H2O* → OH* + H* on Ir(211) precovered with 9.1 O/nm², 1.09 nm² surface supercell; optB88-vdW//rev-vdW-DF2 (remark: the same calculation in rev-vdW-DF2 missed its lab check on clean surfaces' barriers; the layer rearranges into a lower form than its reference; the layer rearranges into a higher form than its reference, and a lower one may exist; the layer has a lower arrangement that the search missed; the search may have missed a lower arrangement of the layer); Ea,rev (from separately adsorbed products) 0.62 eV
reaction SiH2I2* → SiH2I* + I* on Si-terminated PtSi(011) (axes b < a < c) precovered with 17.7 Pt per nm², 1.58 nm² surface supercell; rev-vdW-DF2 (remark: this method missed its lab check on clean surfaces' barriers; the surface itself rearranges; an adsorbed state may be short-lived; the saddle is mainly another motion than the bond's breaking; further bonds break past the saddle); Ea,rev (from separately adsorbed products) 1.71 eV
the reaction SiH2I2* → SiH2I* + I* on Ni-terminated δ-Ni2Si(100) (axes b < a < c) precovered with 5.7 Cl per nm², 1.05 nm² cell; RPBE//rev-vdW-DF2; Ea,rev (from separately adsorbed products) 1.42 eV; transition-state level on the energy profile, with the gas-phase reactant as zero 0.47 eV; transition-state energy relative to that on the clean surface, both referenced to the gas phase 1.55 eV
reaction Si3H8* → SiH3SiH2* + SiH3* on Si-terminated IrSi(011) (axes b < a < c) precovered with 5.1 F per nm², 1.57 nm² surface supercell; rev-vdW-DF2 (remark: this method missed its lab check on clean surfaces' barriers; a bond is so stretched that an adsorbate may be little more than its pieces; the surface itself rearranges; only an estimate, as no saddle converged; further bonds break past the saddle); Ea,rev (from separately adsorbed products) 3.02 eV